DFT results

Crystal  Symmetry  System  observed  Theory  Remark  Result
Fe2KS6  Fd-3m  -  -  PBE  not the ground state  total magnetic moment per atom 0.44 μB/atom
TiNiGe2Si2  C2  -  -  PBE  -  electronic DOS in a window of about ±0.2 eV centered on the Fermi energy 0.568 states/eV per atom
MoV2TaO6  R3  +1% strain along [0001], no Poisson relaxation  -  PBEsol  -  total magnetic moment per atom 0.32 μB/atom
SbBN2  R3m  -  -  r²SCAN  -  electronic DOS in a window of about ±0.2 eV centered on the Fermi energy 0.216 states/eV per atom; average electron speed at the Fermi level 5.180 10⁵ m/s
ordered CdS0.2Te0.8  R3m  -  -  PBEsol  doubtful: it includes the strain energy of another functional's geometry  formation energy per atom -0.38 eV atom⁻¹
CaGa5  P-6m2  -  -  PBEsol  -  electronic DOS in a window of about ±0.2 eV centered on the Fermi energy 0.555 states/eV per atom
anatase (titanium dioxide)  -  strained +3% in shear between [100] and [001]  unstrained TiO2 (anatase, I41/amd): static permittivity 30  PBEsol  doubtful: differences from other cells or methods may come from unequal k-meshes, smearings or other settings  static εr 48.3
RuMn3Si4  R3  pressure: 4 GPa  -  PBE  -  a-axis lattice constant 6.447 Å; c 7.896 Å; theoretical density 6.630 g/cc; average nearest-neighbor distance 2.307 Å; average distance from the Si site to its 13 nearest neighbors 2.619 Å